Computed values

r2SCAN run on Ag8AsPSb [C2] finished: N(E) within ~0.4 eV of E_F = 0.218 states/eV per atom
r2SCAN+SOC run on AsBiCd2Cs2 [P4mm], neutral Cs interstitial, 24-atom cell finished: N(E) within ~0.4 eV of E_F = 0.178 states/eV per atom
r2SCAN+rVV10 run on Ge3Te4 [R-3m], Pb substituting for Ge (site 1 of 2), 1 in 12 finished: N(E) within ~0.4 eV of E_F = 0.502 states/eV per atom
HSE06 run on Ta [P63/mmc] finished: N(E) within ~0.4 eV of E_F = 0.502 states/eV per atom
BEEF-vdW run on 1T-HfTe2, Ag-for-Hf substitution, 1 in 9 finished: N(E) within ~0.4 eV of E_F = 0.346 states/eV per atom
PBEsol run on Al4Cu4Ta3W [Cm], Zr-for-Ta substitution (next to 5 Al, 7 Cu, 3 Ta and 1 W), 11.1% Zr (remark: doubtful: the average over energy may be far from the value at the Fermi level itself, and can even change the other way) finished: N(E) within ~0.4 eV of E_F = 0.473 states/eV per atom
HSE06 run on Mg3Pd [P63cm], neutral Pd vacancy, 24-atom cell finished: N(E) within ~0.4 eV of E_F = 0.365 states/eV per atom
r2SCAN run on Al2CuNb [P4/mmm], Zn-for-Cu substitution, 1 in 8 finished: N(E) within ~0.4 eV of E_F = 0.247 states/eV per atom